DFT results

r2SCAN+rVV10 predicts that AgHgAlTe3 (Cm) (remark: doubtful) has a reciprocal of the direction-averaged inverse hole effective mass of 0.179 m_0.
r2SCAN+D3(BJ) predicts that AuPS2 (Cm) has a reciprocal of the direction-averaged inverse hole effective mass of 0.826 m_0.
r2SCAN+SOC predicts that NaZnSeH (R-3m) has a reciprocal of the direction-averaged inverse hole effective mass of 0.599 m_0.
r2SCAN gives BaSr2Sb2 (P-3m1) (remark: doubtful: two programs disagree under PBEsol) a reciprocal of the direction-averaged inverse hole effective mass of 0.618 m_0.